Calculated properties

According to r2SCAN+rVV10, the Sc5Se6S2 (110) surface [P4332] has an E_surf of 0.66 J m⁻². According to r2SCAN, WRe3Fe4P4 [Pmc21] has a net magnetic moment μ of 0.00 μB/atom. At the HSE06 level, Ga15La8AsO36 [Cm] shows a computed minimum direct energy gap of 4.06 eV, a computed Eg (with SOC) of 3.99 eV, a ρ_calc of 5.82 g cm⁻³ and a decomposition energy ΔEd (compound minus competing phases) of 112 meV atom⁻¹. At the HSE06 level, CaRb2SiO4 [I-4] shows a computed band gap of 5.04 eV. According to the study of adsorption in HSE06 (starting from r2SCAN+rVV10's structures), the VPdKO4 (001) surface [C2/m] (slab: large) has a HSE06 adsorption energy of H of 0.07 eV. According to r2SCAN, Ti2Hf2Na2O9 [P-3c1] has a modulus of elasticity in shear of 46.7 GPa and a Young modulus of 122 GPa. At the r2SCAN level, NbHf2C2 [C2/c] shows a net magnetic moment μ of 0.00 μB/atom. At the r2SCAN level, Ni13Co2 [P-1] shows a modulus of elasticity in shear of 108 GPa and a Young modulus of 279 GPa.